Compound; Space group; Case; Functional; Remark; Result
tetragonal PbTiO3; P4mm; C on Pb's site; r2SCAN with HSE06 band edges; "a charge may not be stable; the host's gap is unsure"; "transition level above valence band (+2/0) 2.44 eV; transition level below conduction band (+2/0) 0.62 eV; transition level above valence band (0/-2) 2.53 eV; transition level below conduction band (0/-2) 0.53 eV"
wurtzite AlN; P63mc; As on N's site; DD-RSH-CAM; a charge may not be stable; "transition level above valence band (0/-1) 6.35 eV; transition level below conduction band (0/-1) 0.05 eV"
zinc-blende GeSi; -; Fe_Ge defect; DD-RSH-CAM; "less sure for a partly filled d or f shell; a charge may not be stable; this method missed its lab check"; "transition level above valence band (-1/-2) 0.96 eV; transition level below conduction band (-1/-2) 0.05 eV"
m-HfO₂; -; W_Hf defect, total magnetization (μB): 2 for q = -2, 1 for q = -3, metastable minimum for q = -2; HISS; "one charge is never the lowest (negative U); the same atoms are lower as another defect; this method missed its lab check"; "transition level above valence band (-2/-3) 6.13 eV; transition level below conduction band (-2/-3) 0.45 eV"
Nb on Zr's site in free-standing monolayer ZrNCl (β); -; -; rev-vdW-DF2; "a shallow level, mostly set by the cell's size; depends on the cell's size; such values missed their lab check"; "transition level above valence band (+1/0) 1.55 eV; transition level below conduction band (+1/0) 0.36 eV; transition level relative to the vacuum level (+1/0) -5.33 eV"
H_ad–Nb_Mo complex, free-standing 2H-phase MoS₂ single layer; -; -; dielectric-dependent range-separated hybrid r2SCAN; "the same atoms are lower as another defect; such values missed their lab check"; "transition level above valence band (0/-1) 2.50 eV; transition level below conduction band (0/-1) 0.25 eV; transition level relative to the vacuum level (0/-1) -4.16 eV"
GaN; -; Si_Ga-V_N pair, spin state with total moment 1 μB for defect charge +1 and 0 μB for defect charge 0; DD-r2SCAN; the pair isn't bound at some charges; "transition level above valence band (+1/0) 3.15 eV; transition level below conduction band (+1/0) 0.54 eV"
cubic O₃Y₂; Ia3̄; Auᵢ defect; HSE06; "a lower state may be missing; spin-orbit coupling matters here, and is left out; the carriers may be the host's own; less sure for a partly filled d or f shell; the host's gap may be too narrow; the guest may have taken a host atom's site; this method missed its lab check"; "transition level above valence band (+1/-1) 3.54 eV; transition level below conduction band (+1/-1) 2.12 eV"
hexagonal La₂O₃; P3̄m1; Rh_La defect; G0W0 from r2SCAN + r2SCAN relaxation energies; "less sure for a partly filled d or f shell; r2SCAN misplaces the host's 4f levels; the host's gap may be too narrow; not converged with the cell's size; not checked against measurements"; "transition level above valence band (-1/-2) 3.07 eV; transition level above valence band (-2/-4) 4.41 eV"
β-CSi; -; O_C-P_Si pair, lowest-energy configuration for each charge state; DD-r2SCAN; "the pair may not be bound; not checked against measurements"; "transition level above valence band (+2/+1) 1.21 eV; pressure coefficient of the transition level's height above the valence band (+2/+1) 6 meV/GPa; pressure coefficient of the transition level's depth below the conduction band (+2/+1) -8 meV/GPa"
GaInO₄Zn; P2/m; Sb_Ga defect, no cation disorder, lowest-energy defect geometry at each charge; r²SCAN; not checked against measurements; "transition level above valence band (+2/0) 1.62 eV; pressure coefficient of the transition level's height above the valence band (+2/0) -2 meV/GPa; pressure coefficient of the transition level's depth below the conduction band (+2/0) 22 meV/GPa"
2H-S₂W; P6₃/mmc; Hᵢ defect; HSE06; "a charge may not be stable; not checked against measurements"; "transition level above valence band (+1/0) 1.00 eV; transition level below conduction band (+1/0) 0.59 eV; transition level above valence band (0/-1) 1.19 eV; transition level below conduction band (0/-1) 0.40 eV"
InP; -; Ga_P defect, spin state with total moment 2 μB for defect charge 0 and 1 μB for defect charge -1; DD-r2SCAN; the spin is unsure; "transition level above valence band (0/-1) 0.81 eV; transition level below conduction band (0/-1) 0.67 eV"
bixbyite O₃Sc₂; -; Mo_Sc defect, 8a site, CN = 6 (O), d_avg = 2.12 Å; HSE06; "less sure for a partly filled d or f shell; the host's gap may be too narrow"; "transition level above valence band (+3/+2) 1.82 eV; transition level below conduction band (+3/+2) 3.89 eV; transition level above valence band (+2/+1) 2.54 eV; transition level below conduction band (+2/+1) 3.18 eV; transition level above valence band (+1/0) 3.21 eV; transition level below conduction band (+1/0) 2.50 eV"
Cu_Ga defect in a free-standing GaS monolayer; -; -; rev-vdW-DF2; such values missed their lab check; "transition level above valence band (0/-1) 1.34 eV; transition level below conduction band (0/-1) 1.09 eV; transition level relative to the vacuum level (0/-1) -5.11 eV; transition level above valence band (-1/-2) 2.39 eV; transition level below conduction band (-1/-2) 0.04 eV; transition level relative to the vacuum level (-1/-2) -4.06 eV"
an extra Zn atom in hydrogenated amorphous silicon carbonitride (SiCN:H) with 39% H; -; mean over cells' lowest sites; PBEsol on r2SCAN geometries; "not checked against measurements; the glass is a bond-switching model"; transition level above valence band (+2/0) 0.73 eV